Calculated properties

amorphous InGaZnO4, In atom (bonded to 5 O; 3.43 Å from the defect) at interstitial H (charge +1; as a hydroxyl; nearest metals Zn at 2.5 Å, Ga at 2.5 Å, In at 2.6 Å, In at 3.4 Å and In at 3.4 Å) by HSE06 on r²SCAN geometries (remark: such values missed their lab check, which had only other elements; a learned potential made the glass) -> QCC C_Q for In-115 132 MHz